According to GGA-PBEsol, a 5-atom Mo cluster on hydroxylated monoclinic HfO2(-111), with 2.3 terminal OH and 2.3 bridging OH per nm² (lowest-lying isomer found, unreacted with the support) (remark: the same calculation in r2SCAN+rVV10 missed its lab check; the intact adatom is only metastable; rests on an intact structure that is metastable against reacting with the surface; a cluster reacted with the surface in this method; the flat form isn't level) has a binding energy per atom against isolated adatoms (positive if bound) of 2.46 eV and an energy to detach one atom as an isolated adatom of 2.98 eV.
At the GGA-PBEsol level, 6-atom Mg cluster on clean Si(100), p(2×2) asymmetric-dimer reconstruction (lowest-lying isomer found, unreacted with the support) (remark: the same calculation in r2SCAN+rVV10 missed its lab check; may include a change of the surface itself; an atom lies within the surface; a cluster changed between flat and heaped in this method) shows a binding energy per atom against isolated adatoms (positive if bound) of 0.14 eV, an energy to detach one atom as an isolated adatom of 0.30 eV, an energy per atom relative to the bulk metal of -0.28 eV, a binding energy per atom against free atoms (positive if bound) of 2.00 eV, an energy to split into adsorbed clusters of 4 and 2 atoms of 0.38 eV and an energy to split into adsorbed clusters of 3 and 3 atoms of 0.76 eV.
At the RPBE level, a 2-atom Mg cluster on TiN(111) terminated by a complete O layer at the positions of the next N layer (lowest-lying isomer found, unreacted with the support) (remark: the same calculation in r2SCAN+rVV10 missed its lab check; an idealized termination) shows a binding energy per atom against isolated adatoms (positive if bound) of -0.22 eV, an energy to detach one atom as an isolated adatom of -0.44 eV, an energy per atom relative to the bulk metal of -0.49 eV and a binding energy per atom against free atoms (positive if bound) of 1.82 eV.